Calculated properties

r2SCAN+rVV10 run on P63/mmc MoSe2(0001) on I41/a BaMoO4(001) finished: work of separation = 0.306 J m⁻², shortest interatomic distance across the interface = 3.12 angstrom, interface dipole potential step ΔV = 0.0245 eV
r2SCAN+rVV10 run on P4/nmm ZrS(001) on Fd-3m LaNi2(100) finished: work of separation = 1.72 J m⁻², shortest interatomic distance across the interface = 2.31 angstrom, junction contact potential = -0.0841 eV